We ran r2SCAN meta-GGA on the (021) surface of SmAcBe2O5 (Cc) and found that its specific surface energy is 1.23 J/m^2. We ran r²SCAN+rVV10 on the (100) surface plane of silver cyanate (P2₁/m, no. 11) and found that its specific surface energy is 0.25 J/m^2. When the (310) surface plane of magnesium cadmium sulfide Mg₄CdS₅ (I4/m, no. 87) is calculated with r2SCAN meta-GGA, the specific surface energy is 0.46 J/m^2. When the (110) surface plane of hafnium zirconium oxide HfZrO (P2₁/c, no. 14) is calculated with r2SCAN meta-GGA, the specific surface energy is 2.10 J/m^2. When the (100) surface of NaNbO3 (Pmc21) is calculated with r2SCAN meta-GGA, the specific surface energy is 0.85 J/m^2. We ran r2SCAN meta-GGA on the (100) surface plane of lanthanum gallium garnet (Ia3̄d, no. 230) and found that its specific surface energy is 1.31 J/m^2. We ran r²SCAN+rVV10 on the (101̄2) surface plane of cesium gold bromide Cs₂Au₃Br (P3̄m1, no. 164) and found that its specific surface energy is 0.42 J/m^2. We ran r2SCAN meta-GGA on the (101̄0) surface plane of intermetallic ErHg₂ (P6/mmm, no. 191) and found that its specific surface energy is 1.00 J/m^2. When the (112) surface plane of zinc vanadium nitride ZnVN₂ (I4̄2d, no. 122) is calculated with r2SCAN meta-GGA, the specific surface energy is 1.30 J/m^2. We ran r2SCAN meta-GGA on the (211) surface plane of chalcopyrite zinc germanium arsenide (I4̄2d, no. 122) and found that its specific surface energy is 0.77 J/m^2. We ran r2SCAN meta-GGA on the (102) surface of YTaIr2Sb2 (I-42d) and found that its specific surface energy is 1.65 J/m^2. We ran r²SCAN+rVV10 on the (031) surface plane of BPH₄ (Pmn2₁, no. 31) and found that its specific surface energy is 0.13 J/m^2. When the (101̄) surface plane of GeSiF₆ (C2/c, no. 15) is calculated with r²SCAN+rVV10, the specific surface energy is 0.36 J/m^2. We ran r2SCAN meta-GGA on the (101̄2) surface plane of benitoite-type BaSi₄O₉ and found that its specific surface energy is 1.22 J/m^2. When the (010) surface plane of nickel metavanadate (P2₁/c, no. 14) is calculated with r2SCAN meta-GGA, the specific surface energy is 0.78 J/m^2. When the (010) surface of ZnAlSiAsTe3 (Cm) is calculated with r2SCAN meta-GGA, the specific surface energy is 0.45 J/m^2. When the (22-1) surface of Cs3Bi2V3O12 (Cc) is calculated with r2SCAN meta-GGA (remark: perhaps lowered by a distortion), the specific surface energy is 0.34 J/m^2. When the (210) surface plane of CuCsGeSe₃ (P4cc, no. 103) is calculated with r2SCAN meta-GGA (remark: perhaps lowered by a distortion), the specific surface energy is 0.20 J/m^2. When the (111̄) surface plane of C₅H₈ON₂F₄ (C2/c, no. 15) is calculated with r²SCAN+rVV10, the specific surface energy is 0.15 J/m^2. When the (021) surface plane of Rb₃AsTe₃ (C2/c, no. 15) is calculated with r²SCAN+rVV10, the specific surface energy is 0.31 J/m^2. We ran r2SCAN meta-GGA on the (011) surface plane of Mg₂Zr₂TeO₁₂B₂ (C2, no. 5) and found that its specific surface energy is 1.40 J/m^2. We ran r2SCAN meta-GGA on the (100) surface plane of calcium yttrium oxide Ca₄YO₅ (I4/m, no. 87) and found that its specific surface energy is 0.82 J/m^2. We ran r2SCAN meta-GGA on the (112) surface plane of intermetallic Pd₅Cd₂In₂ (I4/mmm, no. 139) and found that its specific surface energy is 1.12 J/m^2. We ran r2SCAN meta-GGA on the (001) surface of Cu2Be7SnTe10 (P-421m) and found that its specific surface energy is 0.36 J/m^2.